Calculated properties

Q: What does r2SCAN on r2SCAN+rVV10 geometries give for a surface Hf atom (bonded to 4 O, and to N of the adsorbate; 0.7 Å below the adsorbate-free surface's top heavy atom) beside intact adsorbed SiMe2(NMe2)2 on pristine monoclinic HfO2(001) (adsorbate coverage of 0.95 per nm²) (remark: the surface is metastable, as it has a lower form; a bond of the surface opens)?
A: The ground-state QTAIM charge of Hf is 2.54 e and the q_Bader(Hf) with the core hole (hole charge included) is 2.67 e.